bare, unpassivated NiSi(010) (space group No. 62, Pnma setting, b shortest), surface Ni atom (bonded to 4 Si, and to Si of the adsorbate; level with the adsorbate-free surface's top heavy atom) beside reacted Si2Cl6 (split into Cl4Si2 (on Ni and Si) and 2 × Cl (on Si)), coverage 0.89 per nm² by RPBE ΔSCF on r2SCAN+rVV10 geometries (remark: its lab check passed, but had no case like this; the thin slab distorts; the surface is metastable, as it has a lower form; other products may be lower) → Ni 2p3/2 binding energy shift relative to the substrate peak -0.02 eV